With rev-vdW-DF2, we obtain for a nanosheet of CdCl2-type CdBr2 (5-layer) an ionisation energy of 7.33 eV.